CrTaO₄ (space group Cmmm), (100) surface plane, 6.5 Å thick film
functional: DFT (PBE)
mean nearest-neighbor separation: 1.893 angstrom
geometric slab thickness excluding atomic radii: 5.984 angstrom
minimum nearest-neighbour distance: 1.818 angstrom

SiO₂, slab cut parallel to the (110) plane, ≈9 Å thick, O → Se substitution at the outermost O sites
functional: DFT (PBEsol)
mean nearest-neighbor separation: 1.836 angstrom
distance between the outermost atomic planes: 9.987 angstrom
separation between a replacement atom and the closest atom in the rest of the thin film: 2.355 angstrom

CsScF₄ (space group I-4m2), (100) surface plane, 16.2 Å thick film
functional: DFT (PBEsol)
mean nearest-neighbor separation: 2.092 angstrom
geometric slab thickness excluding atomic radii: 14.85 angstrom
minimum nearest-neighbour distance: 1.918 angstrom

AlCu (space group R-3m), (11-20) surface plane, 8.3 Å thick film
functional: DFT (PBE)
mean nearest-neighbor separation: 2.569 angstrom
geometric slab thickness excluding atomic radii: 7.108 angstrom
minimum nearest-neighbour distance: 2.489 angstrom

ordered Sn₀.₄Ge₀.₆S₀.₄Te₀.₆ (space group Cm), (010) surface plane, 6.2 Å thick film
functional: DFT (PBEsol)
mean nearest-neighbor separation: 2.607 angstrom
geometric slab thickness excluding atomic radii: 4.237 angstrom
minimum nearest-neighbour distance: 2.218 angstrom

tetradymite-type Sb₂SeTe₂ (space group R-3m), free-standing 2D crystal, 1-layer slab
functional: PBE+D3(BJ)
mean nearest-neighbor separation: 2.981 angstrom
distance between the outermost atomic planes: 7.078 angstrom
unit cell dimension a: 4.165 angstrom

CdO (space group Fm-3m), (001) surface, 4.7 Å film
functional: DFT (PBEsol)
mean nearest-neighbor separation: 2.336 angstrom
geometric slab thickness excluding atomic radii: 2.369 angstrom
minimum nearest-neighbour distance: 2.336 angstrom

InN, slab cut parallel to the (110) plane, ≈11 Å thick, In → Ga substitution at the outermost In sites
functional: DFT (PBEsol)
mean nearest-neighbor separation: 2.034 angstrom
distance between the outermost atomic planes: 8.425 angstrom
separation between a replacement atom and the closest atom in the rest of the thin film: 1.924 angstrom

alpha-quartz GeO₂ (space group P3₂21), (0001) surface plane, 7.6 Å thick film
functional: r2SCAN meta-GGA
mean nearest-neighbor separation: 1.753 angstrom
geometric slab thickness excluding atomic radii: 5.540 angstrom
minimum nearest-neighbour distance: 1.724 angstrom

ordered W₀.₅Mo₀.₅Te₁.₅S₀.₅, free-standing 2D crystal
functional: DFT (PBEsol)
mean nearest-neighbor separation: 2.578 angstrom
distance between the outermost atomic planes: 3.798 angstrom
unit cell dimension a: 3.322 angstrom
b-axis lattice constant: 6.235 angstrom
mean interatomic distance between tellurium and its 3 nearest neighbouring atoms: 2.778 angstrom
mean interatomic distance between sulfur and its 3 nearest neighbouring atoms: 2.385 angstrom

TiO2, (001) film, about 14 Å thick, with Se for the outermost O
functional: DFT (PBEsol)
mean nearest-neighbor separation: 1.883 angstrom
distance between the outermost atomic planes: 14.11 angstrom
separation between a replacement atom and the closest atom in the rest of the thin film: 2.398 angstrom

GaInAsSb (space group R3m), (11-20) surface, 6.5 Å film
functional: DFT (PBEsol)
mean nearest-neighbor separation: 2.542 angstrom
geometric slab thickness excluding atomic radii: 4.863 angstrom
minimum nearest-neighbour distance: 2.419 angstrom

TiTaSi₄ (space group F222), (110) surface plane, 6.2 Å thick film
functional: r2SCAN meta-GGA
mean nearest-neighbor separation: 2.438 angstrom
geometric slab thickness excluding atomic radii: 5.636 angstrom
minimum nearest-neighbour distance: 2.367 angstrom

ordered In₀.₄Ga₀.₆P (space group Cm), (010) surface plane, 6.0 Å thick film
functional: DFT (PBE)
mean nearest-neighbor separation: 2.405 angstrom
geometric slab thickness excluding atomic radii: 4.620 angstrom
minimum nearest-neighbour distance: 2.341 angstrom

Al2Cu, (100) film, about 9 Å thick, with In for the outermost Al
functional: DFT (PBE)
mean nearest-neighbor separation: 2.551 angstrom
distance between the outermost atomic planes: 8.751 angstrom
separation between a replacement atom and the closest atom in the rest of the thin film: 2.741 angstrom

BeGeAs₂ (space group R3m), (11-20) surface plane, 5.8 Å thick film
functional: DFT (PBE)
mean nearest-neighbor separation: 2.297 angstrom
geometric slab thickness excluding atomic radii: 4.319 angstrom
minimum nearest-neighbour distance: 2.200 angstrom